Heusler Au2ZrIn (space group Fm-3m) (r2SCAN structure) was studied in HSE06 + Boltzmann transport with a constant mean free path (remark: not checked against measurements), where its Δρ⊥/ρ0 (orbital, averaged over three axes, Bλ = 100 T·nm) equals 0.31 %, its Δρ⊥/ρ0 (orbital, averaged over three axes, Bλ = 1000 T·nm) equals 8.6 %, its orbital contribution to the longitudinal magnetoresistance at Bλ = 100 T nm, averaged over x, y and z equals 0.34 % and its orbital contribution to the longitudinal magnetoresistance at Bλ = 1000 T nm, averaged over x, y and z equals 8.5 %.

a tetragonal P4mm PbTiO3(001) ferroelectric capacitor with Pd(001) electrodes under short-circuit boundary conditions (17 cation planes thick, ending in PbO, fcc Pd strained to fit the film, abrupt single-domain model) was studied in PBEsol on r2SCAN+rVV10 geometries (remark: the same calculation in HSE06 missed its lab check), where its electron SBH at the interface on the tail side of the polarization vector equals 1.24 eV, its electron injection barrier at the electrode to which the polarization points equals 0.54 eV, its EF − EV at the interface that the polarisation points away from equals 0.43 eV and its p-type SBH (polarization into the interface) equals 1.13 eV.

Within rev-vdW-DF2, the reaction HCl* → Cl* + H* on Mo(110) precovered with 8.0 N per nm² (1.12 nm² cell) (remark: this method missed its lab check on clean surfaces' barriers; any barrier to entering the layer is left out) is found to have an apparent activation energy relative to the gas-phase reactant of 0.26 eV.

C on Al's site next to Zn on Al's site in α-Al2O3 (space group R-3c) (charge +2, C1 symmetry) was studied in PBEsol at r2SCAN's lattice, where its mean separation of the defect's carbon atom from 3 neighbouring oxygen atoms equals 1.300 Å.

Within ωB97M-V/SMD//B3LYP-D4, the second transition state in the aqueous cleavage of the Ga-O bond of [Ga(OH)3-OSi(OH)3]⁻ (a cluster model of a silicate of Ga) by HF2⁻ (3 further explicit waters, etchant at 1 mol/L, a path on which the metal first binds the new group; at this point: Ga-F forms) (remark: continuum solvation is poor at so high a charge) is found to have a Ga-O Wiberg bond order (bond to the leaving group) of 0.58, an IAO-derived charge of the gallium center of 1.34 e, an IAO atomic charge on the departing O atom of -1.02 e and a Wiberg bond order of the Ga–F bond being formed of 0.09.

Within ωB97M-V//ωB97X-D3(BJ), the gas-phase dissociation SnH2(tBu)⁻ → SnH(tBu)⁻ + H (remark: not checked against measurements) is found to have an energy of dissociation at 0 K of 2.82 eV.

Within PBEsol on r2SCAN+rVV10 geometries, a shorted capacitor of wurtzite Al0.67Sc0.33N (0001) on Pt(111) and under Ti-ended TiN(111) (8 cation planes thick, ordered alloy with zigzag chains of the rarer cation, fcc Pt and rock-salt TiN strained to fit the film, abrupt single-domain model) (remark: not checked against measurements; the top electrode is strained by up to 5.6%) is found to have a Δ[(φn,top + φn,bottom)/2] between polarization states (up − down) of 0.27 eV and an excess energy of the P↑ state over the P↓ state of 2.94 J/m2.

Within ωB97X-D3(BJ), gaseous ZnMe(O2CH)⁺ (doublet, cation of: (formato)(methyl)zinc) is found to have a zero-point energy of 1.547 eV.

Within rev-vdW-DF2//r2SCAN+rVV10, SiMe3(NMe2) adsorbed on a free monolayer of h-BN (coverage 0.74 × 10¹⁴ cm⁻², molecular state) (remark: not checked against measurements) is found to have a ΔE_ads (negative means binding) of -0.48 eV.

Within one-shot HSE06 on r2SCAN+rVV10 orbitals and geometries, a freestanding AlN thin film with (0001) orientation and 3 cation layers derived from the wurtzite structure (P63mc) ((2×2) surface cell, OH⁻ on the positive face and H⁺ on the negative face, 3 of each added per 33 Å²) (remark: this method missed its lab check; sensitive to the arrangement of H; the k-mesh can miss a band edge) is found to have a bulk-referenced ionization potential of the positively polarized surface of 6.04 eV and a bulk-referenced ionization potential of the negatively polarized surface of 5.20 eV.

Within r2SCAN, a Zn atom (neighbours O at 1.93, 2.02, 2.10, 2.10 and 2.21 Å; nearest metal Zn at 2.67 Å) in In-Ga-Zn oxide (amorphous, 2:2:1 metal atomic ratio) (pristine, quenched model 4) (remark: not checked against measurements; a learned potential made the glass) is found to have an initial-state zinc 1s core-electron binding energy minus its mean value in the film without defects of 0.01 eV.

the reaction Al(hfac)I2* → Al(hfac)I* + I* on Al-terminated θ-CuAl2(001) (hfac: hexafluoroacetylacetonate) was studied in harmonic transition-state theory on r2SCAN+rVV10//rev-vdW-DF2 (remark: the same calculation in rev-vdW-DF2 missed its lab check on barriers; an earlier saddle may be higher), where its lg(k_rev/s⁻¹) at 300 °C, site-normalised, unit coverages equals 10.6 and its log₁₀ of the surface reaction probability per collision from the gas phase at 300 °C equals 0.0.